{"formula": "Al3Sc", "sg": "Pm-3m", "case": "Ir on Al's site", "xc": "r2SCAN", "point-defect relaxation volume from a 216-site supercell calculation [Å^3]": -3.9, "shortest defect–Al distance [angstrom]": 2.76, "net atomic charge of the Ir defect atom from Bader analysis [e]": -3.50}
{"formula": "Rh", "sg": "Fm-3m, #225", "case": "substitutional Ru impurity (Ru_Rh)", "xc": "r2SCAN", "remark": "the same calculation in PBEsol missed its lab check", "relaxation volume [Å^3]": -0.2, "biaxial strain coefficient of the formation energy, (111) plane, tensile strain positive [meV/%]": 6, "strain coefficient of the formation energy for uniaxial stress along [100], tension positive [meV/%]": 2}
{"formula": "alpha-quartz SiO2", "sg": "P3221, #154", "case": "Y substitutional on Si (Y_Si), ground-state structure at each charge state q", "xc": "HSEsol", "remark": "not checked against measurements", "relaxation volume ΔV_rel of the 0 charge state [Å^3]": 20.8}
{"formula": "fluorite CaF2", "case": "H in an interstitial position (H_i), ground-state structure at each charge state q", "xc": "DD-r²SCAN", "remark": "not checked against measurements", "charge-state -1 relaxation volume, Fermi level pinned to the valence band edge [Å^3]": 8.0, "charge-state -1 relaxation volume, Fermi level pinned to the conduction band edge [Å^3]": -3.4, "formation energy shift per percent of tensile biaxial (001) strain, q = -1, at E_F = E_V [meV/%]": -68, "strain derivative of the defect formation energy under uniaxial tension along [110], charge state -1, Fermi level at the VBM [meV/%]": -19}
{"formula": "monoclinic ZrO2", "sg": "P21/c", "case": "interstitial Ar, in the lowest form on its migration path", "xc": "r2SCAN", "remark": "not checked against measurements", "relaxation volume ΔV_rel of the 0 charge state [Å^3]": 13.8}
{"formula": "fcc Ni", "case": "substitutional Pd impurity (Pd_Ni)", "xc": "RPBE", "remark": "this method missed its lab check", "relaxation volume [Å^3]": 5.2, "biaxial strain coefficient of the formation energy, (111) plane, tensile strain positive [meV/%]": -83, "strain coefficient of the formation energy for uniaxial stress along [100], tension positive [meV/%]": -17}
{"formula": "MnP-type NiSi", "sg": "Pnma", "case": "Zr on Ni's site next to a vacancy of Ni, in the lowest form on its migration path", "xc": "PBEsol", "remark": "a rival form or path lies close; not checked against measurements", "relaxation volume [Å^3]": 6.4}
{"formula": "HfZrO4", "sg": "Pc, #7", "case": "Ga-vacancy pair (Ga_Hf–V_O), ordered alloy, ground-state structure in each charge state", "xc": "HSE06", "remark": "not checked against measurements", "charge-state +2 relaxation volume, Fermi level pinned to the valence band edge [Å^3]": -2.4, "charge-state +2 relaxation volume, Fermi level pinned to the conduction band edge [Å^3]": 1.0}
{"formula": "monoclinic HfO2", "sg": "P21/c", "case": "Si on Hf's site next to a vacancy of Hf, in its lowest form at each charge", "xc": "DD-r²SCAN", "remark": "not checked against measurements", "charge-state -3 relaxation volume, Fermi level pinned to the valence band edge [Å^3]": 9.6, "charge-state -3 relaxation volume, Fermi level pinned to the conduction band edge [Å^3]": 5.8}
{"formula": "C", "sg": "Fd-3m", "case": "In on C's site next to a vacancy of C, in the lowest form on its migration path", "xc": "PBEsol", "remark": "the same calculation in r2SCAN missed its lab check", "charge-state +1 relaxation volume, Fermi level pinned to the valence band edge [Å^3]": 9.0, "charge-state +1 relaxation volume, Fermi level pinned to the conduction band edge [Å^3]": 9.8}
{"formula": "rocksalt TiC", "sg": "Fm-3m, #225", "case": "O substitutional on C (O_C)", "xc": "RPBE", "remark": "not checked against measurements", "relaxation volume [Å^3]": -0.3, "biaxial strain coefficient of the formation energy, (001) plane, tensile strain positive [meV/%]": 8, "strain coefficient of the formation energy for uniaxial stress along [100], tension positive [meV/%]": 3}
{"formula": "Ru2Al3", "sg": "I4/mmm, #139", "case": "N in an interstitial position (N_i), most stable position, N coordination: 2 Al + 4 Ru", "xc": "r2SCAN", "remark": "rough, from a coarse k-mesh", "relaxation volume [Å^3]": 6.6}
{"formula": "ZrAl", "sg": "Cmcm, #63", "case": "N in an interstitial position (N_i)", "xc": "r2SCAN", "point-defect relaxation volume from a 192-site supercell calculation [Å^3]": 0.5, "shortest defect–Al distance [angstrom]": 2.08}
{"formula": "cubic GaP", "case": "Si in an interstitial position (Si_i), lowest-energy state along the hop path", "xc": "r2SCAN", "remark": "a rival form or path lies close; not checked against measurements", "charge-state +2 relaxation volume, Fermi level pinned to the valence band edge [Å^3]": 21.9, "charge-state +2 relaxation volume, Fermi level pinned to the conduction band edge [Å^3]": 15.8}
{"formula": "wurtzite AlN", "sg": "P63mc, #186", "case": "Ti substitutional on Al (Ti_Al), ground-state structure at each charge state q", "xc": "HSE06", "remark": "not checked against measurements", "charge-state +1 relaxation volume, Fermi level pinned to the valence band edge [Å^3]": 2.7, "charge-state +1 relaxation volume, Fermi level pinned to the conduction band edge [Å^3]": 9.7, "formation energy shift per percent of tensile biaxial (001) strain, q = +1, at E_F = E_V [meV/%]": 16, "strain derivative of the defect formation energy under uniaxial tension along [100], charge state +1, Fermi level at the VBM [meV/%]": 6}
{"formula": "InGaZnO4", "sg": "P2/m, #10", "case": "Hf-F pair (Hf_In–F_i), ordered cation distribution, stable (not metastable) configuration for each charge state", "xc": "HSE06", "remark": "not checked against measurements", "relaxation volume ΔV_rel of the 0 charge state [Å^3]": 2.7, "strain derivative of the formation energy in charge state 0 under tensile biaxial strain in the (001) plane [meV/%]": -109, "strain derivative of the defect formation energy under uniaxial tension along [100], charge state 0 [meV/%]": -41}
{"formula": "beta-SiC", "case": "carbon divacancy (V_C–V_C), ground-state structure at each charge state q", "xc": "DD-r²SCAN", "remark": "not checked against measurements", "relaxation volume ΔV_rel of the 0 charge state [Å^3]": -1.9, "(dE_f/dε_∥)_min over orientations, (001) biaxial strain, tension positive, q = 0 [meV/%]": -38, "upper bound over defect orientations of the formation energy change per unit tensile biaxial strain in the (001) plane, defect charge 0 [meV/%]": 76, "minimum ∂E_form/∂ε over orientations, uniaxial tension along [110] with lateral relaxation, charge state 0 [meV/%]": -93, "dE_f/dε for uniaxial stress ∥ [110] (ε > 0 in tension, q = 0, max. over orientations) [meV/%]": 174}
{"formula": "β-Ga2O3", "sg": "C2/m, #12", "case": "N-vacancy pair (N_O–V_O), lowest-energy state along the hop path", "xc": "HSE06", "remark": "a rival form or path lies close; not checked against measurements", "charge-state -1 relaxation volume, Fermi level pinned to the valence band edge [Å^3]": 1.1, "charge-state -1 relaxation volume, Fermi level pinned to the conduction band edge [Å^3]": -6.4}
{"formula": "α-Al2O3", "case": "Si-vacancy pair (Si_Al–V_O), ground-state structure at each charge state q", "xc": "r2SCAN", "remark": "not checked against measurements", "charge-state +1 relaxation volume, Fermi level pinned to the valence band edge [Å^3]": -2.7, "charge-state +1 relaxation volume, Fermi level pinned to the conduction band edge [Å^3]": 5.2, "formation energy shift per percent of tensile biaxial (001) strain, q = +1, at E_F = E_V [meV/%]": 160, "rate of change of the formation energy with uniaxial-stress tensile strain along [100], q = +1, Fermi energy at the valence band edge, lowest value over orientations [meV/%]": 36, "maximum strain derivative of the defect formation energy over orientations, uniaxial tension along [100], charge state +1, Fermi level at the VBM [meV/%]": 72}
{"formula": "diamond cubic Si", "case": "N-F pair (N_Si–F_i), ground-state structure at each charge state q", "xc": "r2SCAN", "relaxation volume ΔV_rel of the 0 charge state [Å^3]": -9.3, "(dE_f/dε_∥)_min over orientations, (001) biaxial strain, tension positive, q = 0 [meV/%]": 60, "upper bound over defect orientations of the formation energy change per unit tensile biaxial strain in the (001) plane, defect charge 0 [meV/%]": 94, "minimum ∂E_form/∂ε over orientations, uniaxial tension along [110] with lateral relaxation, charge state 0 [meV/%]": -85, "dE_f/dε for uniaxial stress ∥ [110] (ε > 0 in tension, q = 0, max. over orientations) [meV/%]": 141}
{"formula": "β-Si3N4", "sg": "P63/m, #176", "case": "Sb substitutional on Si (Sb_Si), ground-state structure at each charge state q", "xc": "r2SCAN", "remark": "not checked against measurements", "charge-state +1 relaxation volume, Fermi level pinned to the valence band edge [Å^3]": 9.9, "charge-state +1 relaxation volume, Fermi level pinned to the conduction band edge [Å^3]": 12.2, "formation energy shift per percent of tensile biaxial (001) strain, q = +1, at E_F = E_V [meV/%]": -243, "rate of change of the formation energy with uniaxial-stress tensile strain along [100], q = +1, Fermi energy at the valence band edge, lowest value over orientations [meV/%]": -84, "maximum strain derivative of the defect formation energy over orientations, uniaxial tension along [100], charge state +1, Fermi level at the VBM [meV/%]": -62}
{"formula": "quartz-type GeO2", "case": "N substitutional on O (N_O), ground-state structure at each charge state q", "xc": "r2SCAN", "remark": "not checked against measurements", "charge-state -1 relaxation volume, Fermi level pinned to the valence band edge [Å^3]": 1.7, "charge-state -1 relaxation volume, Fermi level pinned to the conduction band edge [Å^3]": -4.9, "formation energy shift per percent of tensile biaxial (001) strain, q = -1, at E_F = E_V [meV/%]": -16, "rate of change of the formation energy with uniaxial-stress tensile strain along [100], q = -1, Fermi energy at the valence band edge, lowest value over orientations [meV/%]": -10, "maximum strain derivative of the defect formation energy over orientations, uniaxial tension along [100], charge state -1, Fermi level at the VBM [meV/%]": 3}
{"formula": "body-centered cubic Mo", "case": "substitutional Sc impurity (Sc_Mo)", "xc": "PBEsol", "remark": "this method missed its lab check", "relaxation volume [Å^3]": 2.6, "biaxial strain coefficient of the formation energy, (110) plane, tensile strain positive [meV/%]": -49, "strain coefficient of the formation energy for uniaxial stress along [100], tension positive [meV/%]": -22}
{"formula": "B4 ZnO", "case": "Cu-Li pair (Cu_Zn–Li_i), ground-state structure at each charge state q", "xc": "HSE06", "remark": "not checked against measurements", "relaxation volume ΔV_rel of the 0 charge state [Å^3]": 8.5, "strain derivative of the formation energy in charge state 0 under tensile biaxial strain in the (001) plane [meV/%]": -48, "minimum ∂E_form/∂ε over orientations, uniaxial tension along [100] with lateral relaxation, charge state 0 [meV/%]": -18, "dE_f/dε for uniaxial stress ∥ [100] (ε > 0 in tension, q = 0, max. over orientations) [meV/%]": -5}
{"formula": "rhombohedral LaAlO3", "case": "H in an interstitial position (H_i), lowest-energy state along the hop path", "xc": "PBEsol", "remark": "rough, as the host's stress is far from linear; a rival form or path lies close; not checked against measurements", "charge-state +1 relaxation volume, Fermi level pinned to the valence band edge [Å^3]": 4.1, "charge-state +1 relaxation volume, Fermi level pinned to the conduction band edge [Å^3]": 2.9}
{"formula": "BN", "sg": "F-43m", "case": "vanadium (V, which isn't a vacancy) on B's site, in its lowest form at each charge", "xc": "HSE06", "remark": "not checked against measurements", "charge-state -1 relaxation volume, Fermi level pinned to the valence band edge [Å^3]": 12.2, "charge-state -1 relaxation volume, Fermi level pinned to the conduction band edge [Å^3]": 11.7, "formation energy shift per percent of tensile biaxial (001) strain, q = -1, at E_F = E_V [meV/%]": -480, "rate of change of the formation energy with uniaxial-stress tensile strain along [110], q = -1, Fermi energy at the valence band edge, lowest value over orientations [meV/%]": -261, "maximum strain derivative of the defect formation energy over orientations, uniaxial tension along [110], charge state -1, Fermi level at the VBM [meV/%]": -223}
{"formula": "c-BAs", "case": "C-H pair (C_As–H_i), ground-state structure at each charge state q", "xc": "r2SCAN", "remark": "not checked against measurements", "relaxation volume ΔV_rel of the 0 charge state [Å^3]": -8.6, "strain derivative of the formation energy in charge state 0 under tensile biaxial strain in the (001) plane [meV/%]": 116, "minimum ∂E_form/∂ε over orientations, uniaxial tension along [110] with lateral relaxation, charge state 0 [meV/%]": 13, "dE_f/dε for uniaxial stress ∥ [110] (ε > 0 in tension, q = 0, max. over orientations) [meV/%]": 101}
{"formula": "Mo3Al", "sg": "Pm-3n, #223", "case": "Al interstitial (Al_i), in an interstitial hole (non-split), lowest formation energy among the sites found", "xc": "r2SCAN", "point-defect relaxation volume from a 128-site supercell calculation [Å^3]": 22.1}
{"formula": "WC-type TaN", "case": "Ti substitutional on Ta (Ti_Ta)", "xc": "r2SCAN", "remark": "a doubtful electronic state; not checked against measurements", "relaxation volume [Å^3]": -1.6, "biaxial strain coefficient of the formation energy, (001) plane, tensile strain positive [meV/%]": 36, "strain coefficient of the formation energy for uniaxial stress along [100], tension positive [meV/%]": 13}
{"formula": "TiSi2", "sg": "Fddd, #70", "case": "antisite Si on the Ti sublattice (Si_Ti), axes labelled so that c > b > a", "xc": "r2SCAN", "point-defect relaxation volume from a 192-site supercell calculation [Å^3]": 1.4, "shortest defect–Si distance [angstrom]": 2.47, "off-center displacement of the Si defect atom [angstrom]": 0.58, "net atomic charge of the Si defect atom from Bader analysis [e]": -0.07}
{"formula": "Os2Al3", "sg": "I4/mmm, #139", "case": "O substituting for Al in an off-center position, Wyckoff position 4e (Al)", "xc": "r2SCAN", "point-defect relaxation volume from a 245-site supercell calculation [Å^3]": -2.0, "shortest defect–Al distance [angstrom]": 1.87, "off-center displacement of the O defect atom [angstrom]": 1.42, "net atomic charge of the O defect atom from Bader analysis [e]": -1.57}
{"formula": "Ta", "sg": "Im-3m", "case": "interstitial H, most stable site, H next to 4 Ta", "xc": "r2SCAN", "remark": "rough, from a coarse k-mesh", "relaxation volume [Å^3]": 2.7}